First-principles data

Crystal, Symmetry, System, Functional, S Bader charge [e], QTAIM atomic basin volume of S [Å^3]
WC, P-6m2, "S migration by the interstitial mechanism, at rest S takes a site of C and pushes that atom out, at the highest saddle for diffusion within the (001) plane, S next to 3 C and 2 W", r2SCAN, -0.59, 10.3